First-principles data

Q: What does HSE06 on r²SCAN geometries give for an O atom (bonded to 3 Ga at 1.83 to 1.98 Å) in amorphous oxide of Ga and Zn in the atomic ratio 1:1 (defect-free, quenched sample 8) (remark: such values missed their lab check; a learned potential made the glass)?
A: The ¹⁷O quadrupole coupling constant (C_Q) is 4.78 MHz.

Q: What does r²SCAN give for an O atom (bonded to 2 Ga and 1 Zn; 3.62 Å from the defect) at interstitial H (charge +1; as a hydroxyl; nearest metals Ga at 2.3 Å, Zn at 2.4 Å, Zn at 2.5 Å, Zn at 2.7 Å and Ga at 2.9 Å) in amorphous 1:3:2 indium-gallium-zinc oxide (remark: such values missed their lab check; a learned potential made the glass; includes a lasting rearrangement of the glass)?
A: The ¹⁷O quadrupole coupling constant (C_Q) is 4.94 MHz and the η_Q is 0.37.